Calculated properties

GaSr₂GeN (space group P2₁/m) by DFT-PBEsol → shear modulus (VRH average) 33.98 GPa, E_Hill 83.92 GPa, Voigt-Reuss-Hill Poisson ratio ν_VRH 0.235, longitudinal sound speed in the polycrystalline material 4.504 km s⁻¹, polycrystalline shear wave velocity 2.652 km s⁻¹, θD^el 308.6 K
Ba4SiCl4 (space group C2/m) by DFT-PBEsol → shear modulus (VRH average) 7.91 GPa, E_Hill 20.83 GPa, Voigt-Reuss-Hill Poisson ratio ν_VRH 0.316, longitudinal sound speed in the polycrystalline material 2.921 km s⁻¹, polycrystalline shear wave velocity 1.516 km s⁻¹
ZrHfN₂ (space group P6̄m2) by PET-OMat-S (machine-learned potential) → shear modulus (VRH average) 140.5 GPa, E_Hill 352.0 GPa, single-crystal elastic constant C11 449.9 GPa, single-crystal elastic constant C12 144.1 GPa, single-crystal elastic constant C13 116.7 GPa, single-crystal elastic constant C33 479.0 GPa
Li3Ag2O4 (space group C2/m) by MACE-MPA-0 (machine-learned potential) → shear modulus (VRH average) 34.55 GPa, E_Hill 87.81 GPa, max. Γ phonon freq. (computed cell) 575.9 cm^-1, Voigt-Reuss-Hill Poisson ratio ν_VRH 0.271, longitudinal sound speed in the polycrystalline material 4.764 km s⁻¹, polycrystalline shear wave velocity 2.671 km s⁻¹
InCa₄Sb (space group P4/mmm) by PET-MAD-S 1.6 (machine-learned potential) → shear modulus (VRH average) 18.20 GPa, E_Hill 45.91 GPa, single-crystal elastic constant C11 51.04 GPa, single-crystal elastic constant C12 27.64 GPa, single-crystal elastic constant C13 16.31 GPa, single-crystal elastic constant C33 65.70 GPa
Zn₆Te₅Se (space group I222) by Stillinger-Weber (force field) (remark: doubtful: it relaxed to a cell whose proportions differ from the given one's by over 8%) → shear modulus (VRH average) 20.97 GPa, E_Hill 58.11 GPa, max. Γ phonon freq. (computed cell) 261.2 cm^-1, energy of mixing ΔE_mix (reference states: ZnTe and ZnSe, both in space group P6422) -19.14 meV atom⁻¹, Voigt-Reuss-Hill Poisson ratio ν_VRH 0.385, longitudinal sound speed in the polycrystalline material 4.379 km s⁻¹
VTaGe (space group P-62m) by MACE-MPA-0 (machine-learned potential) → shear modulus (VRH average) 92.99 GPa, E_Hill 240.7 GPa, single-crystal elastic constant C11 297.7 GPa, single-crystal elastic constant C12 138.9 GPa, single-crystal elastic constant C13 145.0 GPa, single-crystal elastic constant C33 301.6 GPa
Mo₅Ta₄Ti (space group P4/mmm) by EAM (force field) → shear modulus (VRH average) 86.34 GPa, E_Hill 227.8 GPa, single-crystal elastic constant C11 303.3 GPa, single-crystal elastic constant C12 163.8 GPa, single-crystal elastic constant C13 162.7 GPa, single-crystal elastic constant C33 301.9 GPa
SnGe₂SiSeS₇ (space group P1) by DFT-HSE06 → shear modulus (VRH average) 13.97 GPa, E_Hill 34.11 GPa, energy of mixing ΔE_mix (reference states: SnGe₂SiSe₈ and SnGe₂SiS₈, both in space group P2) 6.590 meV atom⁻¹, Voigt-Reuss-Hill Poisson ratio ν_VRH 0.221, longitudinal sound speed in the polycrystalline material 3.500 km s⁻¹, polycrystalline shear wave velocity 2.095 km s⁻¹
Al₆RhRuNb₄ (space group P3̄m1) by PET-MAD-S 1.6 (machine-learned potential) → shear modulus (VRH average) 95.47 GPa, E_Hill 241.0 GPa, max. Γ phonon freq. (computed cell) 526.9 cm^-1, energy of mixing ΔE_mix (reference states: Nb₂RhAl₃ and Nb₂RuAl₃, both in space group P63/mmc) -0.614 meV atom⁻¹, Voigt-Reuss-Hill Poisson ratio ν_VRH 0.262, longitudinal sound speed in the polycrystalline material 6.674 km s⁻¹
Sc₆SiS₅ (space group C2/m) by PET-OMAD-S (machine-learned potential) → shear modulus (VRH average) 55.73 GPa, E_Hill 140.7 GPa, Voigt-Reuss-Hill Poisson ratio ν_VRH 0.263, longitudinal sound speed in the polycrystalline material 6.923 km s⁻¹, polycrystalline shear wave velocity 3.928 km s⁻¹, θD^el 500.4 K
LaY3Ni4O10 (space group Pm) by DFT-r2SCAN → shear modulus (VRH average) 66.90 GPa, E_Hill 176.6 GPa, energy of mixing ΔE_mix (reference states: La₂Ni₂O₅ and Y₂Ni₂O₅, both in space group P42/m) 9.919 meV atom⁻¹, Voigt-Reuss-Hill Poisson ratio ν_VRH 0.320, longitudinal sound speed in the polycrystalline material 6.362 km s⁻¹, polycrystalline shear wave velocity 3.273 km s⁻¹
Cd₂CsBO₃Cl₂ (space group R32) by SevenNet-l3i5 (machine-learned potential) → shear modulus (VRH average) 8.32 GPa, E_Hill 22.01 GPa, single-crystal elastic constant C11 50.42 GPa, single-crystal elastic constant C12 20.76 GPa, single-crystal elastic constant C13 12.79 GPa, single-crystal elastic constant C33 19.14 GPa
Pt₃IrSc₂ (space group R3̄m) by PET-OMat-S (machine-learned potential) → shear modulus (VRH average) 85.28 GPa, E_Hill 221.7 GPa, single-crystal elastic constant C11 313.4 GPa, single-crystal elastic constant C12 135.5 GPa, single-crystal elastic constant C13 104.0 GPa, single-crystal elastic constant C33 349.3 GPa
PtNi₃Pd₈ (space group P1) by SevenNet-l3i5 (machine-learned potential) → shear modulus (VRH average) 40.64 GPa, E_Hill 112.5 GPa, max. Γ phonon freq. (computed cell) 211.2 cm^-1, Voigt-Reuss-Hill Poisson ratio ν_VRH 0.384, longitudinal sound speed in the polycrystalline material 4.303 km s⁻¹, polycrystalline shear wave velocity 1.866 km s⁻¹
Al₄Cr₃ (space group I4/mmm) by PET-OMat-S (machine-learned potential) → shear modulus (VRH average) 82.47 GPa, E_Hill 206.5 GPa, single-crystal elastic constant C11 228.9 GPa, single-crystal elastic constant C12 110.4 GPa, single-crystal elastic constant C13 103.8 GPa, single-crystal elastic constant C33 171.8 GPa
InTiHf₃ (space group Cmcm) by MACE-MPA-0 (machine-learned potential) → shear modulus (VRH average) 42.45 GPa, E_Hill 113.1 GPa, Voigt-Reuss-Hill Poisson ratio ν_VRH 0.332
Ca₂TeCl₂ (space group P3̄m1) by DFT-PBEsol → shear modulus (VRH average) 15.95 GPa, E_Hill 42.02 GPa, single-crystal elastic constant C11 63.19 GPa, single-crystal elastic constant C12 29.38 GPa, single-crystal elastic constant C13 34.64 GPa
Pb₆Ca₄As₆O₂₄BrCl (space group P3̄) by MACE-MPA-0 (machine-learned potential) → shear modulus (VRH average) 26.64 GPa, E_Hill 69.32 GPa, max. Γ phonon freq. (computed cell) 851.9 cm^-1, energy of mixing ΔE_mix (reference states: Ca₂Pb₃As₃O₁₂Cl and Ca₂Pb₃As₃O₁₂Br, both in space group P63/m) -0.044 meV atom⁻¹, Voigt-Reuss-Hill Poisson ratio ν_VRH 0.301, longitudinal sound speed in the polycrystalline material 4.030 km s⁻¹
V₂AlTiC₄ (space group C2/m) by MACE-MPA-0 (machine-learned potential) → shear modulus (VRH average) 122.3 GPa, E_Hill 317.9 GPa, Voigt-Reuss-Hill Poisson ratio ν_VRH 0.299, longitudinal sound speed in the polycrystalline material 9.276 km s⁻¹, polycrystalline shear wave velocity 4.965 km s⁻¹, θD^el 782.2 K
Li₄NaNBr₂ (space group R3̄m) by MACE-MPA-0 (machine-learned potential) → shear modulus (VRH average) 24.56 GPa, E_Hill 60.04 GPa, single-crystal elastic constant C11 73.01 GPa, single-crystal elastic constant C12 27.52 GPa, single-crystal elastic constant C13 13.15 GPa, single-crystal elastic constant C33 71.84 GPa
YKTe₄ (space group P4/nbm) by DFT-HSE06 → shear modulus (VRH average) 17.14 GPa, E_Hill 42.73 GPa, single-crystal elastic constant C11 63.99 GPa, single-crystal elastic constant C12 38.93 GPa, single-crystal elastic constant C13 9.35 GPa, single-crystal elastic constant C33 34.81 GPa
Pb₄Ir₃CoNb₄ (space group P4̄3m) by HISS → shear modulus (VRH average) 71.70 GPa, E_Hill 190.4 GPa, max. Γ phonon freq. (computed cell) 252.8 cm^-1, energy of mixing ΔE_mix (reference states: NbIrPb and NbCoPb, both in space group F4̄3m) 10.37 meV atom⁻¹, Voigt-Reuss-Hill Poisson ratio ν_VRH 0.328, longitudinal sound speed in the polycrystalline material 4.651 km s⁻¹
Y₃Ca₃P₃TeS₂ (space group Cm) by MACE-MPA-0 (machine-learned potential) → shear modulus (VRH average) 42.34 GPa, E_Hill 103.3 GPa, max. Γ phonon freq. (computed cell) 278.7 cm^-1, energy of mixing ΔE_mix (reference states: CaYPTe and CaYPS, both in space group R3m) 22.32 meV atom⁻¹, Voigt-Reuss-Hill Poisson ratio ν_VRH 0.220, longitudinal sound speed in the polycrystalline material 5.601 km s⁻¹
La₃Ba (space group P4/mmm) by PET-OMAD-S (machine-learned potential) (remark: doubtful: it relaxed to a cell whose proportions differ from the given one's by over 8%) → shear modulus (VRH average) 5.86 GPa, E_Hill 15.64 GPa, single-crystal elastic constant C11 26.16 GPa, single-crystal elastic constant C12 9.70 GPa, single-crystal elastic constant C13 12.60 GPa, single-crystal elastic constant C33 19.98 GPa
K₂SiP₂ (space group Ibam) by DFT-PBEsol → shear modulus (VRH average) 13.39 GPa, E_Hill 34.44 GPa, Voigt-Reuss-Hill Poisson ratio ν_VRH 0.286, longitudinal sound speed in the polycrystalline material 4.603 km s⁻¹, polycrystalline shear wave velocity 2.520 km s⁻¹, θD^el 280.6 K
MnLiTlRbH₆ (space group P3m1) by DFT-r2SCAN → shear modulus (VRH average) 6.14 GPa, E_Hill 16.74 GPa, largest single-site spin moment (m_max) 1.717 μB, energy of mixing ΔE_mix (reference states: Tl₂LiMnH₆ and Rb₂LiMnH₆, both in space group P3̄m1) -2.375 meV atom⁻¹, Voigt-Reuss-Hill Poisson ratio ν_VRH 0.363, longitudinal sound speed in the polycrystalline material 2.574 km s⁻¹
Pt6Pd5Ga (space group Immm) by PET-OMat-S (machine-learned potential) → shear modulus (VRH average) 41.03 GPa, E_Hill 115.2 GPa, Voigt-Reuss-Hill Poisson ratio ν_VRH 0.404, longitudinal sound speed in the polycrystalline material 3.990 km s⁻¹, polycrystalline shear wave velocity 1.602 km s⁻¹, θD^el 217.4 K
Al₄MoTi (space group Imma) by MACE-MPA-0 (machine-learned potential) → shear modulus (VRH average) 65.68 GPa, E_Hill 170.0 GPa, Voigt-Reuss-Hill Poisson ratio ν_VRH 0.294, longitudinal sound speed in the polycrystalline material 7.043 km s⁻¹, polycrystalline shear wave velocity 3.804 km s⁻¹, θD^el 508.6 K
AlCrTi₄N₂ (space group P6̄m2) by PET-OMat-S (machine-learned potential) → shear modulus (VRH average) 38.01 GPa, E_Hill 105.9 GPa, single-crystal elastic constant C11 209.9 GPa, single-crystal elastic constant C12 157.1 GPa, single-crystal elastic constant C13 112.6 GPa, single-crystal elastic constant C33 298.7 GPa
RhCo3Ir5 (space group Imm2) by MACE-MPA-0 (machine-learned potential) → shear modulus (VRH average) 169.5 GPa, E_Hill 427.8 GPa, max. Γ phonon freq. (computed cell) 211.3 cm^-1, energy of mixing ΔE_mix (reference states: RhCo₈ and RhIr₈, both in space group I4/mmm) 30.70 meV atom⁻¹, Voigt-Reuss-Hill Poisson ratio ν_VRH 0.262, longitudinal sound speed in the polycrystalline material 5.553 km s⁻¹
Al₂ZnO₄ (space group Cmcm) by rigid-ion Morse (force field) → shear modulus (VRH average) 107.0 GPa, E_Hill 278.6 GPa, max. Γ phonon freq. (computed cell) 866.8 cm^-1, Voigt-Reuss-Hill Poisson ratio ν_VRH 0.301, longitudinal sound speed in the polycrystalline material 8.533 km s⁻¹, polycrystalline shear wave velocity 4.551 km s⁻¹; vs experiment: Al2ZnO4 (Fd-3m): Young's modulus 230 GPa (ceramic); Al2ZnO4 (gahnite, Fd-3m): shear modulus 95.1 GPa (Voigt-Reuss-Hill average, Brillouin scattering)